Calculated properties

Crystal; Case; Method; Remark; Result
c-Si; Se_Si-F_i complex, charge 0, C1 but nearly Cs symmetry, local vibrational mode: the only one, mainly a stretch of Si-F; r²SCAN; -; "share of the mode's kinetic energy (on the defect's F) 0.63; share of the mode's kinetic energy (on a Si 1.62 Å from the defect's F) 0.37; angle of the motion from a ⟨111⟩ direction (for the defect's F) 9 degrees"
4H-SiC; N_i-O_i complex, 4H polytype, charge -1, Cs symmetry, local vibrational mode: the 4th highest of 5, mostly of atoms other than the defect's N and O; r²SCAN; may lie within the host's longitudinal optical band; "share of the mode's kinetic energy (on a C 1.42 Å from the defect's N) 0.75; share of the mode's kinetic energy (on a nearby Si, the higher in share of 2 such) 0.09; share of the mode's kinetic energy (on a nearby Si, the lower in share of 2 such) 0.09"